Calculated properties

Q: What does HSE06-D3(BJ)//r2SCAN+rVV10 give for the etch step (*O)3SiCl + HF(g) + H2O(g) → (*O)3SiF + HCl(g) + H2O(g) (HF replacing Cl, with H2O as the proton's relay) on SiO2(101) surface in the α-cristobalite phase with a silanol number of 4.9 OH/nm² (single silanols) (1.63 nm² cell) (remark: not checked against measurements)?
A: The coadsorption energy E_coads of both reactant molecules (negative = bound) is -1.22 eV, the energy of the separated products relative to the separated reactants is -0.33 eV and the reaction energy ΔE at the most favourable site found (isolated reactants to isolated products) is -0.42 eV.

Q: What does optB88-vdW//rev-vdW-DF2 give for the reaction CH3N(CH2)CH2CH(CH3)O* + O* → CH3N(CH)CH2CH(CH3)O* + OH* on the Ni(111) surface (remark: the same calculation in rev-vdW-DF2 missed its lab check)?
A: The activation energy relative to the separately adsorbed reactants is 1.35 eV.

Q: What does r2SCAN give for interstitial H near the interface of pseudomorphic Al0.25Ga0.75N on GaN(0001) (5.0 Å into the Al0.25Ga0.75N from interface 1, the Ga face, (0001), of GaN against Al0.25Ga0.75N, bonded to 1 N at charge +1, bonded to 1 Al + 2 Ga at charge -1) (remark: one site in one model; the same calculation in HSE06 missed its lab check)?
A: The (+1/-1) charge transition level above the VBM of GaN is 2.15 eV.

Q: What does r2SCAN+rVV10 give for Cr(CO)6 adsorbed on the hydrogen-terminated Si0.5Ge0.5(100) surface with a (2×1) dimer reconstruction and a single H on each dimer atom (coverage 0.82 per nm², intact) (remark: one random arrangement of the alloy)?
A: The net charge of the adsorbed species by Bader partitioning is -0.05 e and the E_vac(after adsorption) − E_vac(before adsorption) is 0.01 eV.

Q: What does scalar-relativistic LDA give for a single gas-phase pair of neutral V and Ir atoms (lowest electronic state found, head-on collision, by centre-of-mass energy) (remark: not checked against measurements; lacks spin-orbit coupling, which matters here)?
A: The minimum internuclear distance at a collision energy of 1 eV is 1.504 Å, the minimum internuclear distance at a collision energy of 3 eV is 1.470 Å, the minimum internuclear distance at a collision energy of 10 eV is 1.385 Å, the minimum internuclear distance at a collision energy of 30 eV is 1.249 Å and the minimum internuclear distance at a collision energy of 100 eV is 1.047 Å.

Q: What does LAK on r2SCAN geometries give for an O atom (bonded to 4 In; 3.00 Å from the defect) at an O vacancy holding one H (charge +1; as H on metal; the missing O was bonded to 3 In; nearest metals In at 2.0 Å, In at 2.3 Å, In at 2.4 Å, In at 3.1 Å and In at 3.6 Å) in a-In–Ga–Zn–O with cation ratio In:Ga:Zn = 10:1:1 (remark: such values missed their lab check; a learned potential made the glass)?
A: The ¹⁷O quadrupole coupling C_Q (eQV_zz/h) is 3.30 MHz.

Q: What does ωB97X-D3(BJ) give for gaseous Ta(allyl)Cl4⁺ (doublet, rearranged, cation of: (allyl)tetrachlorotantalum)?
A: The shortest Ta–C distance is 2.570 Å and the shortest Ta–Cl distance is 2.228 Å.

Task: estimate the r2SCAN-D4//ωB97X-D3(BJ) result for the gas-phase dissociation Ru(chd)(CO)2 → Ru(chd)(CO) + CO (chd: 1,3-cyclohexadiene) (remark: not checked against measurements).
Answer: bond dissociation energy D_0 2.17 eV

Q: What does rev-vdW-DF2 give for solid CCl3F3Si (SMILES FC(F)(F)[Si](Cl)(Cl)Cl) (molecular crystal, space group C2/m, 2 formula units per primitive cell) (remark: this method missed its lab check on differences between like compounds; melting and decomposition are ignored; this functional's sublimation energies depend on the pseudopotentials)?
A: The common logarithm of the equilibrium vapor pressure in Pa at -125 °C is -2.3, the common logarithm of the equilibrium vapor pressure in Pa at -75 °C is 1.9, the common logarithm of the equilibrium vapor pressure in Pa at -25 °C is 4.3, the common logarithm of the equilibrium vapor pressure in Pa at 25 °C is 5.9 and the equilibrium sublimation temperature at p = 1 Torr is 202 K.

Task: estimate the DD-r2SCAN result for Tc replacing Ga in InGaZnO4 (indium gallium zinc oxide) in #10 (with its cations ordered, in its lowest form at each charge) (remark: the supercell may bias an open shell's anisotropy; not checked against measurements).
Answer: lowest eigenvalue of the elastic dipole tensor in charge state +1, with the Fermi level at the VBM (positive for lattice expansion) 3.8 eV, middle principal elastic dipole moment at charge +1, Fermi level at VBM (sign convention: positive expands the crystal) 9.0 eV and maximum eigenvalue of the elastic dipole tensor P_ij for q = +1 and E_F = E_VBM (positive = expansive) 11.1 eV

Task: estimate the r2SCAN+rVV10 result for P42/nmc-phase Hf0.5Zr0.5O2 whose cation sites are 6.25% Y and whose O sites are 1.56% vacant, the vacancies compensating the dopant (clamped to the polar phase's (111) plane at +1% biaxial strain, in its own lowest orientation, one quasi-random Hf15Zr15Y2O63 cell) (remark: not checked against measurements; the tetragonal cell is distorted, and is tetragonal only on average).
Answer: shortest cell edge in the pseudocubic setting 5.091 Å, intermediate axis length of the pseudocubic unit cell 5.106 Å and pseudocubic long-axis length 5.203 Å

Q: What does ωB97M-V//ωB97X-D3(BJ) give for the gas-phase dissociation Si(iPr)Cl3 → SiCl3 + iPr (remark: not checked against measurements)?
A: The bond dissociation energy D_0 is 3.79 eV.